crystal, space group, case, theory, G0W0 quasiparticle weight at the Fermi level (r2SCAN starting point), Fermi-level band narrowing in r2SCAN-based single-shot GW [%], G0W0 occupied bandwidth (r2SCAN starting point) [eV]
LiNbMnAl, F-43m, start: r²SCAN, G0W0@r²SCAN, 0.66, -1, 4.43
niobium vanadium nitride (Nb2VN3), "P-3m1, #164", start: r²SCAN, G0W0@r²SCAN, 0.64, -5, 8.78
Ta5NbC4, C2/m, start: r²SCAN, G0W0@r²SCAN, 0.74, 0.00, 7.86
niobium manganese germanide (Nb4Mn2Ge), "Cmmm, #65", start: r²SCAN, G0W0@r²SCAN, 0.67, 0.00, 6.40